otherwise H-covered Si(110), band of the symmetric C-H stretch of CH3 bonded to Ge (one mode per cell) at the reacting site before the step CH3* + H* → CH4(g) (at two bonded surface atoms (Ge-CH3 and Ge-H)), 1.3 nm² cell by PBEsol => mean length of the bonds involved in the stretch 1.101 Å